Simulation summary

EAM (force field) run on Cu-Au compound Cu3Au5 in I4/mmm finished: V/N = 15 Å^3/atom
PBEsol run on Ta2NbPS10 in Pmm2, at 1 GPa (remark: doubtful: the cell's symmetry or starting geometry may have kept it from a lower structure) finished: V/N = 21 Å^3/atom
PET-OMat-S (machine-learned potential) run on gold silicide Au3Si in Fm-3m finished: V/N = 17 Å^3/atom
PBE run on ordered Mg0.25Cd0.75S in Amm2 finished: V/N = 25 Å^3/atom